When H abstraction from H2O* forming OH* and H* on Ir(111) functionalized with 3.1 acac per nm² (1.61 nm² cell, acac: acetylacetonate) is calculated with rev-vdW-DF2 (remark: this method missed its lab check on clean surfaces' barriers; the layer rearranges into a lower form than its reference; the layer has a lower arrangement that the search missed; the barrier may be too high, as the path starts above the reactants' lowest state; counts from the reactant's rearranged layer; the top may be too high, as its layer is in a higher form than the reactant's; the search may have missed a lower arrangement of the layer), the E_a from the adsorbed reactant is 1.02 eV.
When 4H-SiC(000-1) with one H on each top C atom, after adsorbing 2.0 O per nm² (surface area of 0.98 nm² per cell) is calculated with r²SCAN+rVV10 (remark: a rebuilt layer, which a real surface needn't reach; on the hexagonally stacked one of this polytype's two terraces), the average Bader atomic charge before the modification, for lifted surface C bonded to 1 of the added O is -2.19 e and the mean Bader charge after the modification, lifted surface C bonded to 1 O of the added atoms is 0.57 e.
We ran optB88-vdW//rev-vdW-DF2 on the reaction SiH3CH3* → SiH2CH3* + H* on Si-terminated IrSi(011) (axes b < a < c) precovered with 2.5 CH2CHCH2 per nm² (in-plane cell area 1.57 nm²) (remark: the same calculation in rev-vdW-DF2 missed its lab check on clean surfaces' barriers; any barrier to entering the layer is left out) and found that its E_a,app (from the gas-phase reactant) is -0.07 eV.
When the etch step (*N)2(*NH)SiF + HF(g) + H2O(g) → (*N)2SiF2···*NH2 + H2O(g) (HF adding across the Si-N back bond (to *NH), with H2O as the proton's relay; biaxially strained by -2%) on β-Si3N4(0001) with a mixed termination of 6.0 NH2 nm⁻² and 6.0 NH nm⁻² (simulation cell of 1.44 nm²) is calculated with RPBE//r²SCAN+rVV10 (remark: not checked against measurements), the E_coads (both molecules before reaction, negative when bound) is -0.71 eV.
When Au on Hf's site in HfZrO4 (Pc) (net spin 0 μB at charge +1 and 1 μB at charge 0) is calculated with r2SCAN (remark: the host also self-traps holes; such barriers missed their lab check, and real ones can be far lower), the classical activation energy for hole capture at charge 0, from the CC diagram is 0.04 eV and the Marcus hole-capture barrier, q = 0 is 0.06 eV.
We ran transition-state theory on PBEsol on an isolated Pt adatom on Ti(0001) under 3% biaxial tensile strain (remark: not checked against measurements; the prefactor is assumed, and may be tenfold off) and found that its surface-diffusion hop rate per path, lowest-barrier direction, 25 °C is 1.1e+08 s⁻¹, its surface-diffusion hop rate per path, lowest-barrier direction, 100 °C is 1.2e+09 s⁻¹, its surface-diffusion hop rate per path, lowest-barrier direction, 250 °C is 2.1e+10 s⁻¹ and its surface-diffusion hop rate per path, lowest-barrier direction, 400 °C is 1.1e+11 s⁻¹.
When one impact of a neutral 50 eV Ar atom on Si(111) surface terminated by one H per top-layer Si, after replacement of 7.8 per nm² of the H by Cl (incident along the surface normal, on a trajectory passing 1.72 Å from the Cl atom 2.1 Å above the top and 1.72 Å from the Si atom at the top, substrate at 0 K, depth measured down from the topmost host atom, negative above it) is calculated with r²SCAN molecular dynamics (remark: one trajectory, not a mean), the projectile nearest-neighbour distance after 27.2 fs is 2.33 Å, the projectile nearest-neighbour distance after 31.9 fs is 2.26 Å, the projectile nearest-neighbour distance after 61.5 fs is 1.49 Å, the projectile nearest-neighbour distance after 161.5 fs is 2.49 Å, the projectile nearest-neighbour distance after 368.5 fs is 3.04 Å and the projectile nearest-neighbour distance after 614.5 fs is 2.68 Å.
We ran RPBE//r²SCAN+rVV10 on the etch step (*Ge)GeBr3 + Br(g) → *Ge• + GeBr4(g) (Br• breaking the last Ge-Ge back bond; once the site has reacted with 2 HBr) on Ge(111), with one H on each top Ge atom (1.25 nm² cell) (remark: r2SCAN+rVV10 missed its lab check on barriers; a barrierless path may exist; its electronic state is in doubt; semilocal DFT tends to lower or remove radicals' barriers) and found that its E_a from the adsorbed state is 0.49 eV, its energy barrier of the back reaction from the adsorbed products is 2.29 eV and its effective activation energy E_a,eff (largest uphill climb from any state to a later one, desorption included) is 0.49 eV.
When one H trapped in an O vacancy in amorphous SnO2 (averaged across sites) is calculated with r2SCAN (remark: a learned potential made the glass; not checked against measurements; leaves out levels buried in the valence band, so may be too shallow; some of its traps are shallow in r2SCAN, and may ionise in a larger cell), the filled KS defect level vs. CBM, q = -1 is -0.13 eV.
We ran rev-vdW-DF2 on the band of the bend of CH bonded to two C and Cu (mixed with the bend of CH bonded to two C; the 3rd highest in wavenumber of 8 such; 2 modes per cell) at the reacting site after the step RuCp2 → Ru(C5H5)* + C5H5* on clean Cu(111) (in-plane cell area of 0.9 nm²) (remark: such values missed their lab check in r2SCAN+rVV10; the product may have lower forms) and found that its harmonic band position averaged over modes with intensities as weights is 1027 cm⁻¹.
When Pd_In in tetragonal InAlP2 (P-4m2) is calculated with r2SCAN (remark: this charge state isn't settled), the net atomic charge of Pd from Bader analysis, defect charge state -1 is 0.00 e.
We ran r²SCAN+rVV10//rev-vdW-DF2 on TaH3Cp2 adsorbed on N-terminated ε-TaN(10-11) (remark: the same calculation in rev-vdW-DF2 missed its lab check; an adsorbate's ring lies on the surface, and has nearly left its metal) and found that its energy of adsorption (negative = exothermic) is -3.88 eV and its formation energy relative to Ta(s), CH4(g) and H2(g) is 8.26 eV.
When an isolated Ta adatom on Mo(110) under 1.5% biaxial tensile strain is calculated with transition-state theory on r²SCAN+rVV10 (remark: not checked against measurements), the surface-diffusion hop rate per path, lowest-barrier direction, 25 °C is 500 s⁻¹, the surface-diffusion hop rate per path, lowest-barrier direction, 100 °C is 39000 s⁻¹, the surface-diffusion hop rate per path, lowest-barrier direction, 250 °C is 5.6e+06 s⁻¹ and the surface-diffusion hop rate per path, lowest-barrier direction, 400 °C is 8.9e+07 s⁻¹.
When the HF2⁻-induced splitting of the Si–N bond of the water-solvated silicon nitride cluster Si(NH2)3-NH2 (4 additional explicit waters, etchant concentration 1 mol/L, associative mechanism, alternative to the lowest-energy path located) is calculated with PBE0-D3(BJ)/SMD//B3LYP-D4 (remark: this method missed its lab check; ωB97M-V's Si-N barriers are far below those from measured etch rates), the Gibbs free energy of activation ΔG‡ at 25 °C for the greatest climb from the reactants or any previously reached minimum is 29.9 kJ/mol.
When a free-standing 0.62 nm diameter [10-10] nanowire of Ta2N (P-3m1) (12 atoms per repeat, as Ta8N4) is calculated with RPBE on rescaled r²SCAN geometries, the maximum magnetic moment per atomic site is 0.14 μB, the lowest site magnetic moment (largest moment taken as positive) is 0.00 μB and the Σμ_i over all atoms in the 12-atom cell is 0.92 μB.
When a free-standing 1.14 nm thick (001) film of TaP (I41md) (8 atomic layers, unlike faces with the top one Ta-terminated, with 9 N atoms/nm² adsorbed in an ordered layer on the top face, 300 K, current along the more conductive in-plane <100> axis, by projection on atomic spheres) is calculated with r2SCAN, the ballistic conductance fraction on the N adatoms is 9.7 %, the relative contribution of atomic layer 1 from the top (tantalum) to the ballistic conductance is 12.8 %, the relative contribution of atomic layer 2 from the top (phosphorus) to the ballistic conductance is 5.5 %, the relative contribution of atomic layer 3 from the top (tantalum) to the ballistic conductance is 22.6 %, the relative contribution of atomic layer 4 from the top (phosphorus) to the ballistic conductance is 3.2 % and the relative contribution of atomic layer 5 from the top (tantalum) to the ballistic conductance is 17.4 %.
We ran r²SCAN + T-matrix and Boltzmann transport on As_O in α-BeO (uncharged, spin moment 1 μ_B per defect, 1e20 defects per cm³) (remark: this method missed its lab check; leaves out scattering by the defect's spin or reorientation) and found that its average defect scattering rate of 3 THz phonons from mass contrast alone is 3.2 ns⁻¹, its average defect scattering rate of 4 THz phonons from mass contrast alone is 16 ns⁻¹, its average defect scattering rate of 6 THz phonons from mass contrast alone is 280 ns⁻¹, its average defect scattering rate of 8 THz phonons from mass contrast alone is 150 ns⁻¹, its average defect scattering rate of 12 THz phonons from mass contrast alone is 54 ns⁻¹ and its average defect scattering rate of 16 THz phonons from mass contrast alone is 77 ns⁻¹.
When a freestanding (110) thin film (t = 0.21 nm) of cubic PtAl2 (Fm-3m) (1-atomic-layer slab) is calculated with RPBE on rescaled r²SCAN geometries, the density of states at the Fermi level is 0.617 states/(eV atom).
We ran HSE06 on r²SCAN geometries on a Ga atom (bonded to 5 O; to 4 O without the defect; 3.59 Å from the defect) at an O vacancy holding one H (charge +1; as H on metal; the missing O was bonded to 1 In, 1 Ga and 1 Zn; nearest metals Ga at 1.9 Å, In at 2.2 Å, Zn at 2.2 Å, Ga at 3.4 Å and Ga at 3.6 Å) in amorphous In-Ga-Zn oxide (In:Ga:Zn = 1:4:1) (remark: such values missed their lab check; a learned potential made the glass) and found that its gallium-71 quadrupolar coupling C_Q is -27.2 MHz.
We ran ωB97M-V/SMD//B3LYP-D4 with 12 explicit outer waters on [Ti(C3H2O4)2(OH)(H2O)]- (solvent: water) (octahedral, singlet, ligand bound by 4 carboxyl O; ligand, in any protonation state: malonate) and found that its total intrinsic atomic orbital (IAO) charge on the outer waters is -0.10 e.
When the reaction Si-N + HBr → Si-Br + H-N of one molecule with one Si-N bond in Si4O5N2 with an amorphous structure (for a single 1.75 Å bond selected for a low-lying final state, target Si attached to 2 O and 2 N, leaving N 3-fold coordinated by Si at 88° and 137° to the bond) is calculated with r²SCAN+rVV10 (remark: this method missed its lab check on reaction energies; a learned potential made the glass), the reaction free energy ΔG (T = 25 °C, p = 1 bar for each gas) is -0.97 eV, the reaction free energy ΔG (T = 400 °C, p = 1 bar for each gas) is -0.40 eV and the reaction free energy ΔG (T = 900 °C, p = 1 bar for each gas) is 0.33 eV.
When the band of the Si-O stretch of OH bonded to Si (mixed with the motion of the slab's own bonds; bend of OH bonded to Si; the 2nd highest in wavenumber of 3 such; 2 modes per cell) at the reacting site after the step O-H* + HfCl4 → O-HfCl3* + HCl on α-quartz SiO2(10-10) with 7.6 vicinal silanols per nm² (1.3 nm² cell) is calculated with r²SCAN+rVV10 (remark: such values missed their lab check in r2SCAN+rVV10; the product may have lower forms; less sure, as it couples to atoms that were held), the harmonic band position averaged over modes with intensities as weights is 932 cm⁻¹ and the harmonic wavenumber ν̃ of the deuterated analogue (D instead of H) is 894 cm⁻¹.
When glassy Ga2O3 (defect-free) is calculated with r²SCAN with semicore states (remark: such values missed their lab check; a learned potential made the glass), the mean size of the quadrupole coupling C_Q of ⁷¹Ga, highest of 8 quenched samples is 18.8 MHz and the 1σ quench-to-quench scatter of the mean absolute C_Q of ⁷¹Ga (8 quenched samples) is 0.5 MHz.
When Ni_Hf in tetragonal HfO2 (P42/nmc) is calculated with HSE06, the minimum Ni–O interatomic distance in charge state +3 is 1.81 Å, the Ni displacement from the ideal lattice site, charge state +3 is 0.40 Å, the minimum Ni–O interatomic distance in charge state -1 is 1.91 Å, the Ni displacement from the ideal lattice site, charge state -1 is 0.00 Å, the minimum Ni–O interatomic distance in charge state -2 is 2.03 Å and the Ni displacement from the ideal lattice site, charge state -2 is 0.27 Å.
When O2 as a molecular interstitial in an amorphous oxide with cation composition In:Ga = 3:1 (at a void-edge site hosting molecular O2 (S = 1) at q = 0, neither O coordinated to a metal, E_F = E_C, O2 gas reference) is calculated with HSE06 (relaxed in HSE06) (remark: a learned potential made the glass; not checked against measurements, and a related check on crystals missed; without dispersion; one site in one model), the E_form, charge state 0 is 1.62 eV, the E_form, charge state -1 is 1.17 eV and the E_form, charge state -2 is 0.95 eV.
When an O atom (bonded to 2 In and 2 Zn; to 2 In and 1 Zn without the defect; 3.96 Å from the defect) at an O vacancy (charge +2; the missing O was bonded to 1 In, 1 Ga and 2 Zn; nearest metals Zn at 2.2 Å, Zn at 2.4 Å, Ga at 2.5 Å, In at 2.6 Å and Ga at 3.5 Å) in amorphous InGaZnO4 is calculated with r2SCAN (remark: such values missed their lab check; a learned potential made the glass), the ¹⁷O QCC (C_Q) is -3.45 MHz and the quadrupolar asymmetry is 0.46.
When cubic BP (F-43m) ((111)[1-10] shear loading, all other σ_ij = 0) is calculated with HSE06 on r²SCAN geometries (remark: on a coarse k-mesh that may miss the band edges), the E_g at the highest stress reached with r2SCAN is 0.00 eV.
We ran PBEsol on layered hexagonal (held flat) Al0.75Sc0.25N with Zr on 6.25% of the cation sites and compensating vacancies on 2.08% of the cation sites (clamped to the wurtzite phase's (0001) plane at +3% biaxial strain, one quasi-random Al32Sc12Zr3N48 cell) (remark: not checked against measurements) and found that its energy difference from the wurtzite film, E − E_film(wurtzite) is 34.0 meV per formula unit.
We ran ωB97X-D3(BJ) on the gas-phase protolysis W((CH3)3CN)2(N(CH3)2)2 + HCOOH → W((CH3)3CN)2(N(CH3)2)(HCOO) + HN(CH3)2 and found that its internuclear separation of the reacting W–N bond in the first reactant is 1.97 Å, its BO_Mayer(W–N) of the reacting bond in reactant 1 is 1.06, its Hirshfeld charge of W in the first reactant is 0.65 e, its length of the hydrogen–oxygen bond that reacts in the second reactant is 0.97 Å and its BO_Mayer(H–O) of the reacting bond in reactant 2 is 0.95.
We ran HSE06 on r²SCAN geometries on an O atom (bonded to 3 In and 1 Zn; 3.34 Å from the defect) at interstitial H (charge +1; as a hydroxyl; nearest metals Zn at 2.5 Å, In at 2.5 Å, Ga at 2.7 Å, In at 2.7 Å and In at 2.9 Å) in amorphous In-Ga-Zn oxide (In:Ga:Zn = 2:1:1) (remark: such values missed their lab check; a learned potential made the glass; includes a lasting rearrangement of the glass) and found that its ¹⁷O QCC (C_Q) is 3.57 MHz.
We ran HSE06 ΔSCF on an O atom (bonded to 2 Si at 1.64 to 1.65 Å with an angle of 115°; 4.7 Å from the defect's centre; 1.4 Å into the amorphous SiO2 from the interface) at an O vacancy (charge 0; 5.2 Å into the amorphous SiO2 from the interface) in a stack of SiO2 on Si3N4 (remark: atoms' shifts narrowly missed their lab check; one small model of the interface) and found that its O 1s binding energy shift relative to the average inside the defect-free amorphous SiO2 is -0.26 eV.
When the transfer of one hydrogen atom from SiH3Cl* to the surface, leaving SiH2Cl*, on NiSi(111) (Ni/Si-terminated, 1.7 preadsorbed CH2CHCH2/nm²) (in-plane cell area 1.16 nm²) is calculated with harmonic transition-state theory on r²SCAN+rVV10//rev-vdW-DF2 (remark: the same calculation in rev-vdW-DF2 missed its lab check on clean surfaces' barriers; the barrier may be too low, as DFT didn't follow the whole path), the decadic logarithm of the forward rate coefficient in s⁻¹ at 200 °C is 13.0, the decadic logarithm of the forward rate coefficient in s⁻¹ at 300 °C is 13.1, the decadic logarithm of the forward rate coefficient in s⁻¹ at 400 °C is 13.1, the common logarithm of the rate constant of the back reaction in s⁻¹ per site, at 300 °C and unit coverages is 2.4 and the log10 of the reactive sticking coefficient at 300 °C, neglecting site blocking by the layer is 0.0.